Formula  Space group  System  Functional  Remark  Result
acid-hydrolytic rupture of the Si–N linkage of Si(NH2)3-NH2 (a molecular model of silicon nitride) by H3O⁺ in aqueous media  -  1 extra explicit H2O, 1 M etchant, associative mechanism  ωB97M-V/C-PCM//B3LYP-D4  this method missed its lab check; with so few waters the separated reactants lie too high, so the etchant seems too reactive  Gibbs energy change ΔG for forming the prereaction complex from the separated reactants at 25 °C -62.7 kJ mol⁻¹; free energy of the Si–O bond-forming transition state TS1 relative to the isolated reactants at 25 °C -39.7 kJ mol⁻¹; Gibbs free energy of the first intermediate (adduct) relative to the separated reactants at 25 °C -45.6 kJ mol⁻¹; Gibbs free energy of TS2 (2 H transfers) relative to the separated reactants at 25 °C -32.0 kJ mol⁻¹; Gibbs free energy of the second intermediate (adduct) relative to the separated reactants at 25 °C -121.3 kJ mol⁻¹; G(TS3, Si-N breaking) − ΣG(isolated reactants) at 25 °C -91.6 kJ mol⁻¹
Ta substituting for Cu at the Σ5 (210)[001] symmetric tilt grain boundary in fcc Cu  -  one Ta atom per 0.14 nm² of boundary, pulled along its normal at 0 K with the lateral lattice held, 30-site bicrystal 3.6 Å across at its narrowest with boundaries 12 Å apart, strain counted from the clean bicrystal's length, tension positive  RPBE  not fully relaxed  stress along the loading direction at 27% strain 11.3 GPa
P21/c-phase Hf0.5Zr0.5O2 with 3.12% of cation sites Al, 3.12% of cation sites Sc and 1.56% of O sites vacant to compensate charge  -  fully relaxed Hf15Zr15AlScO63 supercell, one special quasi-random structure  HSE06 on r2SCAN+rVV10 geometries  not checked against measurements  calculated band gap Eg (counting any defect levels) 5.3 eV
aqueous [Y(C2H4NO2)(OH)(H2O)5]⁺ ion  -  dodecahedral, singlet, ligand bound by 1 amine N and 1 carboxyl O; ligand, in any protonation state: glycinate  B3LYP-D4/C-PCM with no outer waters  -  Y–O_carboxyl bond distance 2.317 Å; r(Y–N_amine) 2.519 Å; yttrium–hydroxide bond length 2.178 Å; shortest Y–O(aqua) bond length 2.450 Å; longest Y–water bond distance 2.500 Å
zinc-blende GaP  -  tin atom occupying a phosphorus lattice site (Sn_{P}), charge +1, spin 1, about C3v symmetry, nucleus: P with 4 Ga at 2.32 to 2.37 Å, 3.99 Å from the atom with the most spin, mean of 3 alike  DD-PBE0 on HSE06 geometries  the ground state is unsure; the isotropic part lacks core polarization  A_iso(³¹P) 2.82 MHz; ³¹P dipolar HFC A_dip (A∥ = A_iso + 2A_dip) 5.26 MHz
CH3CH(CH3)OH on CH2CHCH2/Ir(111) at a precoverage of 2.9 CH2CHCH2/nm²  -  cell cross-section 1.03 nm^2  r2SCAN+rVV10//rev-vdW-DF2  the same calculation in rev-vdW-DF2 missed its lab check on clean surfaces; the layer rearranges into a higher form than its reference, and a lower one may exist  adsorption energy E_ads (negative = bound) -0.72 eV; coverage-induced change in adsorption energy from the clean surface (positive if weaker) 0.37 eV
a-InGaZnO4 (6.9 OH/nm²)  -  reaction O-H* + SiCl4 → O-SiCl3* + HCl (first ligand exchange), slab area 1.16 nm² per cell  transition-state theory on rev-vdW-DF2//r2SCAN+rVV10  r2SCAN+rVV10 missed its lab check on barriers; a higher saddle may lie on the way; one patch of a glass that a learned potential made  log10 of the first-order rate constant in s⁻¹ for barrier crossing from the adsorbed state at 300 °C 8.7; log10 of the first-order rate constant in s⁻¹ for barrier crossing from the adsorbed state at 400 °C 9.5
gaseous MgCpCl  -  name: chloro(cyclopentadienyl)magnesium  ωB97X-D3(BJ)  -  distance from the magnesium centre to a ligand carbon atom 2.290 Å; Mg-Cl internuclear distance 2.188 Å; Cl–Mg–Cp bond angle 180 deg
GaAlSb2  P-4m2  P on Ga's site, an ordered alloy  DD-RSH-CAM  a charge may not be stable; spin-orbit coupling matters here, and is left out  (+2/+1) charge transition level above the VBM 0.27 eV; (+2/+1) charge transition level below the CBM 0.90 eV
RhAl (CsCl prototype), Σ3 (112)[1-10] symmetric tilt grain boundary, Sn on Al site  -  areal solute density 1/0.87 nm⁻²  RPBE  not checked against measurements  minimum segregation energy over all sites, relative to a substitutional site in bulk RhAl (negative if bound) -0.83 eV
cyclo[CH2CH2CH2CH2CH](ads) → cyclo[CH2CH2CH2CHCH](ads) + H(ads) over Al-terminated Ni2Al3 (10-11)  -  -  rev-vdW-DF2  -  dTS(C-H), breaking bond 1.95 Å; magnitude of the imaginary frequency at the transition state in the rigid-slab approximation 323 cm⁻¹; transition-state net Bader charge of the adsorbate -0.85 e; ZPE difference between transition state and initial state -0.14 eV
reaction Al(C2H5)(CH3O)* → Al(C2H5)* + CH3O* on Al-terminated D0₂₃-ZrAl3(110)  -  -  harmonic transition-state theory on rev-vdW-DF2  this method missed its lab check on barriers  log10 of the rate constant of the forward reaction in s⁻¹ at 200 °C 5.8; log10 of the rate constant of the forward reaction in s⁻¹ at 300 °C 6.9; log10 of the rate constant of the forward reaction in s⁻¹ at 400 °C 7.6; log10(k_rev/s⁻¹) at 300 °C, per site at unit coverages 8.1
a-In-Ga-O (cation ratio In:Ga = 1:1)  -  In atom (bonded to 5 O; 2.08 Å from the defect) at an O vacancy (charge +2; the missing O was bonded to 3 In and 1 Ga; nearest metals In at 2.1 Å, Ga at 2.2 Å, In at 2.3 Å, In at 2.6 Å and Ga at 3.4 Å)  r²SCAN  not checked against measurements; a learned potential made the glass; without the cell's charged background, about 0.2 eV higher per unit of positive charge; with the core hole its sign may differ  initial-state indium 1s core-electron binding energy minus its mean value in the film without defects 0.43 eV; defect-induced initial-state shift in the In 1s binding energy of the same atom 0.55 eV
perovskite BaTiO3 with 1 La and 1 K for Ba per 8 formula units  -  most favorable arrangement found, cell and ions relaxed, space group Cm (No. 8), referred to pseudo-cubic axes a ≤ b ≤ c  GGA-PBEsol  the same calculation in PBEsol on the r2SCAN+rVV10 structure missed its lab check  a-axis high-frequency permittivity ε∞ 6.15; b-axis optical permittivity 6.15; optical dielectric constant along the c axis 6.05
an O vacancy holding one H in amorphous In-W oxide (In:W = 14:1)  -  mean over sites  DD-PBE0 + transition-state theory with r2SCAN prefactors  a learned potential made the glass; not checked against measurements; only 4 of 12 sites gave a value; in r2SCAN it would probably ionise first at some sites  log10 of the lowest-barrier hop's rate per second (charge +1, the O about the H rearrange, at 100 °C) 6.8; log10 of the lowest-barrier hop's rate per second (charge +1, the O about the H rearrange, at 250 °C) 8.6; log10 of the lowest-barrier hop's rate per second (charge +1, the O about the H rearrange, at 400 °C) 9.6
amorphous In-Ga-Zn-O (In:Ga:Zn = 2:1:3)  -  O atom (bonded to 2 Ga and 1 Zn at 1.84 to 2.15 Å), pristine, quenched model 3  r2SCAN with semicore states  such values missed their lab check; a learned potential made the glass  ¹⁷O QCC (C_Q) -4.30 MHz
amorphous In-Ga-Zn oxide (In:Ga:Zn = 1:4:1)  -  O atom (of a hydroxyl; neighbours Ga at 1.92 Å (which has 5 O), Zn at 2.17 Å (5 O), Zn at 2.31 Å (5 O); H at 0.984 Å; 0.98 Å from the defect) at interstitial H (charge -1; as a hydroxyl; nearest metals Ga at 2.5 Å, Zn at 2.5 Å, Ga at 2.5 Å, Ga at 2.5 Å and Ga at 2.7 Å)  HSE06 ΔSCF on r2SCAN geometries  a learned potential made the glass; metals trap two of the electrons, and in HSE06 such forms are almost never as stable as charge +1; includes a lasting rearrangement of the glass; without the cell's charged background, about 0.2 eV higher per unit of positive charge  EB(O 1s) − ⟨EB(O 1s, defect-free film)⟩ 0.38 eV
bare GaN (10-10) substrate  -  B atom (in B2H6; bonded to 4 H) of reacted B2H6 (rearranged), adsorbed at an areal density of 1.01/nm²  PBEsol ΔSCF on r2SCAN+rVV10 geometries  not checked against measurements; other products may be lower  B 1s core-level shift (CLS) from the line of B with bonds to 4 H and to B in gas-phase B2H6 -2.82 eV
rhodium substituting for a single silicon atom 3.5 Å beneath the nickel-terminated (100) surface of delta-Ni2Si  -  lattice parameters b < a < c  rev-vdW-DF2  -  h_Rh above the clean-surface top atomic plane -3.78 Å; off-centre displacement of the rhodium atom 0.26 Å; shortest Rh–Ni distance 2.41 Å; shortest Rh–Si distance 2.62 Å; net charge on rhodium (Bader partitioning) -0.33 e; maximum relaxation distance of any host atom 0.29 Å
bixbyite In2O3  -  boron atom occupying an oxygen lattice site (B_{O}), 1×10²⁰ cm⁻³ defects in the +5 charge state, B displaced on relaxation into an interstitial–vacancy-like pair, without phonon–carrier scattering  r2SCAN + T-matrix and Boltzmann transport  this method missed its lab check on dopants that give free carriers; the defect's scattering is probably a little low  mean defect scattering rate of 0.5 THz phonons 0.36 ns⁻¹; mean defect scattering rate of 1 THz phonons 6.0 ns⁻¹; mean defect scattering rate of 1.5 THz phonons 34 ns⁻¹; mean defect scattering rate of 2 THz phonons 130 ns⁻¹; mean defect scattering rate of 3 THz phonons 200 ns⁻¹; mean defect scattering rate of 4 THz phonons 180 ns⁻¹
zircon-type HfSiO4  -  zinc in an interstitial position (Zn_{i})  r2SCAN with HSE06 band edges  a lower state may be missing; the host's gap may be too narrow  (0/-2) charge transition level above the VBM 5.96 eV; (0/-2) charge transition level below the CBM 1.28 eV
protolytic elimination of HF from RhCl3F3 + HCl to form RhCl4F2 in the gas phase  -  -  ωB97X-D3(BJ)  a ground state's spin is unsure; a species has a lower, rearranged form  ΔS‡_quartet at 298 K and 1 bar versus separated reactants -128.4 J/(mol K); zero-point part of the activation enthalpy, quartet route, from infinitely separated reactants 7.1 kJ mol⁻¹
Ga3-coordinated Se that takes the place of an N dangling-bond atom near the interface of Si3N4 deposited on polar-face GaN  -  1.1 Å into the GaN from its (000-1) nitrogen-face interface with Si3N4 (interface 2)  r²SCAN  one site in one model; shallow levels aren't counted; the defect moves or rebonds away from this site; its depth differs with its charge  thermodynamically stable charge state for EF at the GaN valence band maximum 2 e; stable defect charge state at EF = EC of GaN 0.00 e
(110)-oriented silicon passivated with one hydrogen atom on each topmost atom  -  ordered monolayer of the alkene C10H20 (Si-H* + R-CH=CH2 → Si-CH2CH2R*, R = octyl), 3.19 molecules/nm², 2 per cell  BEEF-vdW on rev-vdW-DF2 geometries  this kind of calculation missed its lab check; such changes were mostly too negative  coating-induced vacuum level shift without band bending -0.53 eV